Calculated properties

Mg4Ge2SnSiN8 [No. 5] / SCAN (remark: doubtful: it includes the strain energy of another functional's geometry) / energy of mixing from Mg2GeSiN4 and Mg2GeSnN4 in the I-4 structure 26.69 meV/atom